First-principles data

At the r2SCAN+rVV10 level, amorphous Ta₀.₅Bi₀.₃Ti₀.₁₂Nb₀.₀₈O₂.₁₄ (remark: a learned potential made the glass) shows a harmonic phonon specific heat at 500 K of 0.347 J g⁻¹ K⁻¹ and a harmonic phonon specific heat at 600 K of 0.359 J g⁻¹ K⁻¹. At the r2SCAN+rVV10 level, amorphous Al₀.₃₉Sn₀.₃₂Zn₀.₂₉O₁.₅₁₅ (remark: a learned potential made the glass; this method failed its lab check; its conductivities tend to be low) shows an Allen-Feldman thermal conductivity at 100 K of 0.413 W/m-K, an Allen-Feldman thermal conductivity at 150 K of 0.575 W/m-K, an Allen-Feldman thermal conductivity at 200 K of 0.693 W/m-K, an Allen-Feldman thermal conductivity at 250 K of 0.779 W/m-K, an Allen-Feldman thermal conductivity at 400 K of 0.918 W/m-K and an Allen-Feldman thermal conductivity at 500 K of 0.961 W/m-K. At the r2SCAN with HSE06's shift level, amorphous Ge₄₇Se₃₀Te₂₃ (remark: a learned potential made the glass) shows a refractive index n at λ = 1550 nm of 4.056. At the r2SCAN+rVV10 level, amorphous SiAlOxNy (Si:Al = 62:38, O:N = 85:15) (remark: a learned potential made the glass; the cells have voids) shows an average Born effective charge of Al of 2.76 e, an average Born effective charge of N of -2.06 e, an average Born effective charge of O of -1.75 e and an average Born effective charge of Si of 3.21 e. At the DFT-r2SCAN level, amorphous Co59B30Ta11 (remark: a learned potential made the glass) shows a harmonic phonon specific heat at 100 K of 0.175 J g⁻¹ K⁻¹, a harmonic phonon specific heat at 150 K of 0.251 J g⁻¹ K⁻¹, a harmonic phonon specific heat at 200 K of 0.301 J g⁻¹ K⁻¹, a harmonic phonon specific heat at 250 K of 0.334 J g⁻¹ K⁻¹, a harmonic phonon specific heat at 300 K of 0.357 J g⁻¹ K⁻¹ and a harmonic phonon specific heat at 400 K of 0.385 J g⁻¹ K⁻¹. According to r2SCAN+rVV10, amorphous Ge₂₉S₂₂Sb₁₂Se₃₇ (remark: a learned potential made the glass; this method failed its lab check; its conductivities tend to be low) has an Allen-Feldman thermal conductivity at 100 K of 0.149 W/m-K, an Allen-Feldman thermal conductivity at 150 K of 0.161 W/m-K, an Allen-Feldman thermal conductivity at 200 K of 0.166 W/m-K, an Allen-Feldman thermal conductivity at 250 K of 0.168 W/m-K, an Allen-Feldman thermal conductivity at 400 K of 0.171 W/m-K and an Allen-Feldman thermal conductivity at 500 K of 0.172 W/m-K. According to r2SCAN+rVV10, amorphous Si–H (69 at.% Si and 31 at.% H, 1.891 g/cc) (remark: a learned potential made the glass; this method failed its lab check; its conductivities tend to be low) has a κAF at 300 K of 0.490 W/m-K and a thermal diffusivity coefficient at 300 K of 0.305 mm²/s. At the r2SCAN+rVV10 level, amorphous YHfLaOxNy (Y:Hf:La = 39:38:23, O:N = 55:45) (remark: a learned potential made the glass) shows a high-frequency dielectric constant of 5.29 and a static dielectric constant of 23.1. At the DFT-HSE06 level, Yb replacing Sc in amorphous O₀.₆Sc₀.₄ (mean over sites) (remark: this method missed its lab check; a learned potential made the glass; only 3 of 6 sites gave a value) shows a vertical CTL (+1 → 0) vs. VBM of 2.07 eV and a vertical charge transition level below the CBM, charge +1 to 0 of 3.38 eV. According to DFT-r2SCAN, amorphous B40Si37Al23 oxide (remark: a learned potential made the glass) has a static dielectric constant of 4.450. At the DFT-r2SCAN level, amorphous AlZrHfOxNy (Al:Zr:Hf = 74:14:12, O:N = 50:50) (remark: a learned potential made the glass) shows a static dielectric constant of 12.691. At the DFT-r2SCAN level, amorphous N42W41Si17 (remark: a learned potential made the glass) shows a harmonic phonon specific heat at 500 K of 0.257 J g⁻¹ K⁻¹ and a harmonic phonon specific heat at 600 K of 0.266 J g⁻¹ K⁻¹.